Task: estimate the r²SCAN+rVV10//rev-vdW-DF2 result for CH3CH2CH2 adsorbed on the W(110) surface (remark: the same calculation in rev-vdW-DF2 missed its lab check).
Answer: formation energy relative to CH4(g) and H2(g) 0.82 eV

Q: What does optB88-vdW//rev-vdW-DF2 give for cyclo[CH(SiI)CHCHCHCH] adsorbed on the Si-terminated (112) surface of tetragonal MoSi2 (remark: the same calculation in rev-vdW-DF2 missed its lab check)?
A: The ΔE_form (ref. HI(g), SiH4(g), CH4(g), H2(g)) is 3.32 eV.

Task: estimate the optB88-vdW//rev-vdW-DF2 result for Ru(CO)3 adsorbed on Ru(0001) precovered with 7.9 O per nm² (1.02 nm² cell) (remark: the same calculation in rev-vdW-DF2 missed its lab check on clean surfaces).
Answer: reaction energy to form it from solid ruthenium and gaseous CH4, H2O and H2 4.74 eV and change in adsorption energy relative to the clean surface (positive = weaker binding) 1.30 eV

Task: estimate the HISS result for interstitial F in amorphous In-Ga-Zn oxide (In:Ga:Zn = 3:1:1) (at a site where it rests at charge -1 as a fluoride ion, with F bonded to In at 2.23 Å, In at 2.34 Å, In at 2.53 Å, Fermi level at the conduction band minimum, against ½F2) (remark: a learned potential made the glass; not checked against measurements; one site in one model).
Answer: E_form, charge state -1 -3.53 eV